Within transition-state theory with Eckart tunneling on ωB97M-V//ωB97X-D3(BJ), the gas-phase reaction MoH2Cp2 + Si(NH2)(OSiH3)3 → MoH(NHSi(OSiH3)3)Cp2 + H2 (second reactant: a molecular model of an amino group on oxide; surface modeled: silicon oxynitride) (remark: not checked against measurements) is found to have a log10 of the reaction probability per collision (100 °C, high-pressure limit) of -40.1, a log10 of the reaction probability per collision (200 °C, high-pressure limit) of -33.4, a log10 of the reaction probability per collision (300 °C, high-pressure limit) of -28.9 and a log10 of the reaction probability per collision (400 °C, high-pressure limit) of -25.8.
Within ωB97M-V/SMD//B3LYP-D4, the wet chemical oxidation of the Ge-Sn bond in GeSn (cluster model GeH2(OH)-SnH3) by aqueous H2O2 (microsolvated by 3 additional H2O, c(etchant) = 1 mol/L, oxidation in multiple steps) (remark: this method missed its lab check; the change with temperature is unreliable) is found to have a Gibbs energy barrier at 80 °C (largest rise from the reactants or any minimum reached first) of 136.8 kJ/mol and a log10 of the Eyring rate per bond in s⁻¹ (80 °C, 1 mol/L of etchant) of -7.4.